Computed values

GaRuO₄ (space group P2₁/c, no. 14) by r2SCAN -> average net Bader charge per Ga atom 2.05 e, average net Bader charge per Ru atom 2.19 e, average net Bader charge per O atom -1.06 e
Cr₂Pt₉Ag (space group P4/mmm, no. 123) by r2SCAN -> calculated energy gap including spin-orbit interaction 0.00 eV
La₃Co₃Au (space group P2₁/m, no. 11) by r2SCAN -> average volume per atom 24.0 Å3/atom
BaSrP₂O₇ (space group Pnma, no. 62) by r2SCAN -> electron density-of-states effective mass 0.54 m_0, effective density of states in the conduction band at 300 K 1e+19 cm^-3, energy distance from the lowest conduction band to the next 0.64 eV, effective hole mass 4.9 m_0, hole density-of-states effective mass 6.7 m_0, hole effective density of states (Nv) at 300 K 4.4e+20 cm^-3
Ru4InSn6 (space group I-42m) by r2SCAN -> mean interband ε″ (800–2500 nm) 21
Zr₃Ni₆P₅ (space group Pmmn, no. 59) by r2SCAN -> average volume per atom 13.2 Å3/atom
TcOs (space group P-6m2), 189Os Mössbauer spectrum by r2SCAN -> Os isomer shift relative to a ¹⁸⁹Ir source -0.93 mm/s
La₆CoGe₂S₁₄ (space group P3, no. 143) by r2SCAN -> local magnetic moment on Co 2.51 μ_B
Ti6PtZn5 (space group Cmmm) by r2SCAN -> magnetic moment per atom 0.00 μB/atom
bismuth disulfide (space group P2₁, no. 4) by r2SCAN+rVV10 -> average net Bader charge per Bi atom 1.35 e, average net Bader charge per S atom -0.67 e
TlSnVCl₆ (space group P312, no. 149) by r2SCAN+U+rVV10 -> mean Tl Bader volume 32.6 Å3, mean Sn Bader volume 22.2 Å3, mean V Bader volume 9.5 Å3, mean Cl Bader volume 32.1 Å3
Sr₃Cu₃(PO₄)₄ (space group P2₁/c, no. 14) by r2SCAN shifted to the HSE06 gap -> refractive index for 589 nm light polarised at an angle of 13° to the a-axis 1.65, b-axis refractive index at 589 nm 1.71, refractive index at 589 nm at 17° to the c axis 1.74